First-principles data

formula; symmetry; system; functional; result
Cu3Si; P6_3/mmc; partner: Zn(0001), face: (0 0 1); a learned potential, on a structure that it relaxed and DFT didn't; "work of adhesion to Zn(0001) from a machine-learning potential (structure relaxed with the potential, not with DFT) 1.88 J m-2; ratio of work of adhesion to work of cohesion for the interface with Zn(0001) (relaxed and evaluated with a machine-learning interatomic potential, without DFT relaxation) 1.56; interfacial energy γ_int against Zn(0001) computed and optimized with a machine learning interatomic potential without DFT optimization 0.18 J m-2"
MoCoP; Pnma; partner: Zn(0001), face: (0 1 1); a learned potential, on a structure that it relaxed and DFT didn't; work of adhesion to Zn(0001) from a machine-learning potential (structure relaxed with the potential, not with DFT) 2.18 J m-2